Formula & Space group & System & Method & Remark & m_e* [m_0] \\
\hline
NaBeAs & P4/nmm & - & r2SCAN & doubtful: two programs disagree under PBEsol & 0.47 \\
Sn3O4 & P21/c & +1.5% [001] uniaxial strain, lateral dimensions fixed & AK13 & - & 0.66 \\
AgAlSe2 & P3m1 & - & SCAN & - & 0.13 \\
FeP4 & C2221 & - & HSE06 & - & 0.63 \\
C3H3BrN2O3 & P21/m & +1% biaxial strain in the (001) plane, other dimensions held & r2SCAN+rVV10 & - & 4.46 \\
ordered Cd0.5Zn0.5S & P3m1 & biaxially strained by -1% in the (0001) plane & PBEsol & - & 0.14 \\
Cu3K2RbP2 & R-3m & - & r2SCAN & doubtful & 0.41 \\
orthorhombic BeSiN2 & Pna21 & biaxially strained by -1.5% in the (010) plane & PBEsol & - & 0.47 \\
C16H8F6O6S2 & P-1 & - & r2SCAN+D3(BJ) & doubtful & 2.79 \\
wolframite TaInO4 & P2/c & biaxially strained by -0.5% in the (001) plane & r2SCAN & - & 1.07 \\
chalcopyrite AlCuSe2 & - & biaxially strained by -1.5% in the (100) plane & MS-B86bl & - & 0.14 \\
C4O2S4 & P21/c & 1 GPa & HSE06+D3 & - & 2.01 \\